First-principles data

DFT-PBEsol predicts that randomly placed Ta vacancies in TaN [Fm-3m] (12.0 per 100 lattice sites, or 24% of the Ta sites) (remark: the perfect host distorts too) has a d_min(Ta–Ta) of 2.77 Å, a closest Ta···N contact of 1.83 Å and a d_min(N–N) of 2.64 Å.